r2SCAN+D4 gives orthorhombic ScTe₃ in Cmcm a formation energy from the elements of -0.81 eV/atom.
r2SCAN+rVV10 predicts that alpha-Bi₂Te₃ has a formation energy from the elements of -0.27 eV/atom. In experiments on Bi2Te3 (R-3m), the formation enthalpy is -77.4 kJ/mol (298 K).
HSE gives rhombohedral Ca₃PbSe₄ in R3̄m a formation energy from the elements of -1.80 eV/atom.
r2SCAN+rVV10 gives cubic U₃NbC₄ in Pm3̄m a formation energy from the elements of -0.33 eV/atom.